Simulation summary

Within r²SCAN+rVV10, the reaction [CH3S]* + Mo(CO)6 → [CH3S]Mo(CO)5* + CO at a full inhibitor layer of methanethiol (bound by MeSH → CH3S* + ½ H2; 7.8 per nm²) on bare Mo(110) surface (1.54 nm² surface unit cell) (remark: not checked against measurements; a product has no bond to the surface, and might desorb) is found to have a reaction energy (from the separated reactants to the adsorbed products) of 0.90 eV and a reaction energy (from the separated reactants to the separated products) of 1.08 eV. Within optB88-vdW//rev-vdW-DF2, the elementary step CH$_3$C(C)C* + * → CH$_3$CC* + C* on Ru(0001) (remark: not checked against measurements) is found to have a reaction energy (each species adsorbed separately) of -0.23 eV. Within optB88-vdW//rev-vdW-DF2, the surface reaction CHCHO_ads → CHCO_ads + H_ads on single-crystal W(110) (remark: not checked against measurements) is found to have a reaction energy (each species adsorbed separately) of -0.54 eV. Within r²SCAN+rVV10//rev-vdW-DF2, the reaction Ti(N(CH3)2)2(NH3)Cl* → Ti(N(CH3)2)2Cl* + NH3* on N/Ti-terminated TiN(100) (remark: this method puts whole depositions too far uphill) is found to have a reaction energy (each species adsorbed separately) of 0.19 eV. The etch step (*Si)SiF3 + F(g) → *Si• + SiF4(g) (F• breaking the last Si-Si back bond; once the site has reacted with 2 F2) on Si(111):F with one F per top Si (surface unit cell of 1.15 nm²) was studied in r²SCAN+rVV10 (remark: not checked against measurements; an adsorbed atom starts beneath the surface; its electronic state is in doubt), where its reaction energy (from the separated reactants to the adsorbed products, before desorption) equals -5.17 eV and its desorption energy of the gaseous product equals 0.42 eV. the reaction SiCl2F2* → SiClF2* + Cl* on Si-terminated NiSi2(111) was studied in rev-vdW-DF2 (remark: not checked against measurements), where its reaction energy (each species adsorbed separately) equals -0.86 eV. Within HSE06-D3(BJ)//r²SCAN+rVV10, the reaction Si2H5* + H* → SiH2* + SiH4(g) (elimination from an adsorbed fragment; the group's SiH3 leaves with the other site's H, and its Si atom bonds to that site) at the two atoms of one dimer (Ge-Si2H5 and Ge-H) on H/Si(001)-(2×1), H-covered everywhere but the reaction site (surface cell area 2.36 nm²) (remark: not checked against measurements) is found to have a reaction energy (to the separated products) of 1.33 eV, a reaction energy (to the adsorbed products, before desorption) of 0.99 eV and a desorption energy of the gaseous product of 0.34 eV. Within rev-vdW-DF2, the reaction acac* + O* → CH3C(O)CHC(CH2)O* + OH* on Rh(111) (acac: acetylacetonate) (remark: not checked against measurements) is found to have a reaction energy (each species adsorbed separately) of 0.00 eV. CH$_3$CCH* dissociation into CH$_3$CC* + H* on ScSi(010) (Sc/Si termination, c < a < b setting) was studied in RPBE//rev-vdW-DF2 (remark: not checked against measurements), where its reaction energy (each species adsorbed separately) equals -0.09 eV. Within RPBE//rev-vdW-DF2, the reaction Mo(NH2)Cl2* → Mo(NH2)Cl* + Cl* on Mo/N-terminated β-Mo2N(001) (remark: this method puts whole depositions too far uphill; the program warned about an electronic state) is found to have a reaction energy (each species adsorbed separately) of -0.20 eV. the reaction AlCpCl* → Al(Cp)* + Cl* on Al-terminated θ-CuAl2(001) was studied in optB88-vdW//rev-vdW-DF2 (remark: this method puts whole depositions too far uphill), where its reaction energy (each species adsorbed separately) equals 0.15 eV. Within rev-vdW-DF2, the reaction cyclo[CH2CH2CHCHCH]* → CpH* + H* on N-terminated ε-TaN(10-11) (remark: not checked against measurements) is found to have a reaction energy (each species adsorbed separately) of -0.82 eV. The reaction MoF5* + H2 → MoHF4* + HF on amorphous Si3N4 with 4.3 NH2 and 4.3 NH per nm², carrying the product of N-H* + MoF6 → N-MoF5* + HF (1.16 nm² cell) was studied in HSE06-D3(BJ)//r²SCAN+rVV10 (remark: not checked against measurements; its edge-sharing tetrahedra may be unusually reactive; one patch of a glass that a learned potential made; the precursor's own reaction is doubtful; the slab has a lower form), where its reaction energy (from the separated reactants to the adsorbed products) equals 0.41 eV, its reaction energy (from the separated reactants to the separated products) equals 1.07 eV, its reaction energy (from the separated reactants to the separated products, with the surface annealed) equals 0.54 eV and its desorption energy of the gaseous product equals 0.66 eV. Within optB88-vdW//rev-vdW-DF2, the reaction cyclo[CH2CH2CH2CHCH]* → cyclo[CH2CH2CHCHCH]* + H* on Ir(111) (remark: not checked against measurements) is found to have a reaction energy (each species adsorbed separately) of -0.17 eV. Within r²SCAN+rVV10, the etch step *AlF + *F → AlF2(g) (the Al is an adatom, and takes F from the terrace) on Al(111) with 3.6×10¹⁴ F/cm² on its terrace (surface unit cell of 1.10 nm²) (remark: not checked against measurements; the open-shell product is less sure) is found to have a reaction energy (to the separated products) of 1.74 eV and a desorption energy of the gaseous product of 2.26 eV. Within rev-vdW-DF2//r²SCAN+rVV10, the reaction Ru(cymene)(chd·H)* + H2 → Ru(chd·H)(H2)* + cymene (with further changes of bonds) on methylated amorphous SiO2 (a model of SiOCH), with 2.8 Si-CH3 and 1.4 OH per nm², carrying the product of O-H* + Ru(cymene)(chd) → O-Ru(cymene)(chd·H)* (1.45 nm² surface unit cell) (remark: not checked against measurements; one patch of a glass that a learned potential made; other bonds change too; the slab may have a lower form) is found to have a reaction energy (from the separated reactants to the adsorbed products) of 0.49 eV, a reaction energy (from the separated reactants to the separated products) of 1.18 eV and a desorption energy of the gaseous product of 0.68 eV. the elementary step CH$_3$N(CH$_2$)CHCN(CH$_2$)CH$_3$* → CH$_3$N(CH$_2$)CCHN(CH$_2$)CH$_2$* + H* on the Ni-terminated (100) surface of δ-Ni$_2$Si (axes b < a < c) was studied in optB88-vdW//rev-vdW-DF2 (remark: not checked against measurements), where its reaction energy (each species adsorbed separately) equals 0.37 eV. the reaction CoCp(CO)2* → CoCp(CO)* + CO* on Si-terminated CoSi2(111) was studied in optB88-vdW//rev-vdW-DF2 (remark: this method puts whole depositions too far uphill), where its reaction energy (each species adsorbed separately) equals -0.85 eV. Within r²SCAN on r²SCAN+rVV10 geometries, the reaction Si-O + NH3 → Si-NH2 + H-O of one molecule with one Si-O bond in SiOCN glass (H atomic fraction 11%, model stoichiometry Si$_{40}$O$_{40}$N$_{18}$C$_{10}$H$_{14}$) (single typical site: bond length 1.62 Å, Si under attack with 3 O and 1 N neighbors, departing O with 2 Si neighbors and a bond angle of 120°) (remark: the same calculation in r2SCAN+rVV10 missed its lab check on reaction energies; the glass is a bond-switching model; the attacked bond doesn't fully break) is found to have a reaction energy (from the free gas and the empty glass, negative if favourable) of 1.80 eV. The reaction Mo(CO)6 → Mo(CO)5* + CO at a full inhibitor layer of ethanol (bound by EtOH + OH* → C2H5O* + H2O; 5.4 per nm²), less one molecule per cell, on a-Al$_2$O$_3$ slab with 7.2 surface OH per nm² (1.11 nm² surface unit cell) was studied in rev-vdW-DF2//r²SCAN+rVV10 (remark: not checked against measurements; one patch of a glass that a learned potential made; the separated products may be too high; the slab has a lower form), where its reaction energy (from the separated reactants to the separated products) equals 2.27 eV.